Within DFT-r2SCAN, ScRu3C in Pm-3m (remark: metallic, and in good metals electrons carry most of the heat) is found to have a carrier thermal conductivity at 300 K according to the Wiedemann–Franz law of 52 W m-1 K-1, a B/G ratio of 1.67, a longitudinal wave velocity of 7.13 km s⁻¹, a speed of sound (transverse waves) of 4.11 km s⁻¹, a vm of 4.56 km s⁻¹, a θD of 573 K and a minimum lattice thermal conductivity κ_min of 1.5 W m-1 K-1. SrGa3Al4 in P4/mmm was studied in DFT-r2SCAN (remark: metallic, and in good metals electrons carry most of the heat), where its carrier thermal conductivity at 300 K according to the Wiedemann–Franz law equals 40 W m-1 K-1, its B/G ratio equals 1.47, its longitudinal wave velocity equals 5.44 km s⁻¹, its speed of sound (transverse waves) equals 3.25 km s⁻¹, its vm equals 3.60 km s⁻¹, its θD equals 393 K and its minimum lattice thermal conductivity κ_min equals 0.90 W m-1 K-1. Within DFT-r2SCAN, Zr2WMo3 in R-3m (remark: metallic, and in good metals electrons carry most of the heat) is found to have a carrier thermal conductivity at 300 K according to the Wiedemann–Franz law of 58 W m-1 K-1, a B/G ratio of 2.95, a longitudinal wave velocity of 5.46 km s⁻¹, a speed of sound (transverse waves) of 2.64 km s⁻¹, a vm of 2.97 km s⁻¹, a θD of 335 K and a minimum lattice thermal conductivity κ_min of 0.86 W m-1 K-1. V5B6 in Cmmm was studied in DFT-r2SCAN (remark: metallic, and in good metals electrons carry most of the heat), where its carrier thermal conductivity at 300 K according to the Wiedemann–Franz law equals 58 W m-1 K-1, its B/G ratio equals 1.17, its longitudinal wave velocity equals 10.6 km s⁻¹, its speed of sound (transverse waves) equals 6.68 km s⁻¹, its vm equals 7.34 km s⁻¹, its θD equals 1066 K and its minimum lattice thermal conductivity κ_min equals 3.2 W m-1 K-1.